DFT results

Compound & Theory & Remark & Adsorption energy from the free atom (negative if bound) [eV] \\
\hline
a single Pt adatom on Si(111), with one Cl on each top Si atom & r2SCAN+rVV10 & this method missed its lab check on metal adatoms; the adatom is metastable, as it's lower once it enters or rearranges the surface; it lies within the top layers, so is no ordinary adatom & -4.919 \\
single Pb adatom on uncoated InP(110) & PBEsol & the same calculation in r2SCAN+rVV10 missed its lab check on metal adatoms & -2.753 \\
a single P adatom on Zr(0001) & PBEsol & not checked against measurements & -6.098 \\
single Ga adatom on uncoated MgO(100) & HSE06+D3(BJ)//r2SCAN+rVV10 & the same calculation in r2SCAN+rVV10 missed its lab check on metal adatoms & -1.042 \\
single Pt adatom on a pseudomorphic Ag bilayer on Pt(111) & PBEsol & the same calculation in r2SCAN+rVV10 missed its lab check on metal adatoms; the added element's arrangement is assumed & -4.219 \\
single Co atom adsorbed on a pseudomorphic Ni bilayer on Ru(0001) & PBEsol & the same calculation in r2SCAN+rVV10 missed its lab check on metal adatoms; it's partly embedded in the top layer; the added element's arrangement is assumed & -5.274 \\
isolated Cu atom adsorbed on 1L-WSe$_{2}$ at +3% biaxial strain & r2SCAN+rVV10 & this method missed its lab check on metal adatoms & -1.427 \\
isolated Os adatom on W(110) & RPBE & the same calculation in r2SCAN+rVV10 missed its lab check on metal adatoms & -7.261 \\
a single Re adatom on bare α-Al2O3(0001) & rev-vdW-DF2 & the same calculation in r2SCAN+rVV10 missed its lab check on metal adatoms & -1.310 \\
adsorbed Sb monomer on ML 1T-ZrS$_{2}$ & PBEsol & not checked against measurements & -1.447 \\
a single W adatom on bare wurtzite ZnO(10-10) & r2SCAN+rVV10 & this method missed its lab check on metal adatoms; a lower site may have been missed; the adatom is metastable, as it's lower once it enters or rearranges the surface; may depend on the cell and k-mesh & -3.218 \\
isolated P adatom on Mg(0001) & PBEsol & not checked against measurements & -4.131 \\
one Ta atom adsorbed on bare NiSi(010) (Pnma, b < a and b < c) & rev-vdW-DF2 & the same calculation in r2SCAN+rVV10 missed its lab check on metal adatoms; the adatom is only metastable, as it can enter the surface; the adatom is metastable, as it's lower once it enters or rearranges the surface; the thin slab distorts; the surface is metastable, as it has a lower form & -7.551 \\
isolated Y adatom on Al(111) & PBEsol & the same calculation in r2SCAN+rVV10 missed its lab check on metal adatoms & -4.040 \\
Mn/Ag(111) (single adatom, 1.5% biaxial tensile strain) & r2SCAN+rVV10 & this method missed its lab check on metal adatoms & -2.035 \\
isolated Hf adatom on Zn(0001) & PBEsol & the same calculation in r2SCAN+rVV10 missed its lab check on metal adatoms & -4.152 \\